Computed values

V_C near the interface of SiO2 on the polar faces of 4H-SiC, z = 3.1 Å on the 4H-SiC side of interface 2 (C-face (000-1) 4H-SiC against SiO2), bonded to 4 Si atoms
functional: r2SCAN
remark: one site in one model; the carrier is trapped on other atoms nearby; the same calculation in HSE06 missed its lab check
(+1/0) charge transition level above the VBM of 4H-SiC: 0.97 eV
(0/-1) charge transition level above the VBM of 4H-SiC: 2.14 eV